Calculated properties

With r²SCAN+rVV10, we obtain for a freestanding ZrO2 membrane with (-111) faces and 6 cation layers, derived from the monoclinic P21/c polymorph (bare, 1 Al_Zr + 1 F_O per 44 Å² cell, dopants in the second cation layer) (remark: not checked against measurements) an average effective coordination number of Al of 5.1, a ⟨d_bond⟩ of Al of 1.911 Å, an average Bader charge of Al of 2.52 e, an average number of cation neighbors of F of 3, a ⟨d_bond⟩ of F of 2.270 Å and an average Bader charge of F of -0.83 e.
With r²SCAN+rVV10, we obtain for a free-standing (110) film of 6 cation layers cut from rutile (P42/mnm) TiO2 (2×1 cell, bare, doped with 1 Al for Ti and 1 F for O per 38 Å² cell, dopants in the middle layers) (remark: not checked against measurements) an average effective coordination number of Al of 5.9, a ⟨d_bond⟩ of Al of 1.897 Å, an average Bader charge of Al of 2.53 e, an average number of cation neighbors of F of 3, a ⟨d_bond⟩ of F of 2.100 Å and an average Bader charge of F of -0.84 e.
With r²SCAN+rVV10, we obtain for a freestanding HfO2 membrane with (111) faces and 6 cation layers, derived from the monoclinic P21/c polymorph (clean surfaces, 2 Al substituting for Hf and 1 O vacancy per 49 Å² cell, dopants in the central layers) (remark: not checked against measurements) an average effective coordination number of Al of 4.9, a ⟨d_bond⟩ of Al of 1.883 Å, an average Bader charge of Al of 2.51 e, a min. Al–Al pair distance of 2.88 Å, a shortest Al–V_O distance of 2.29 Å and a mean change in the vectors of bonds distant from the dopant sites of 0.04 Å.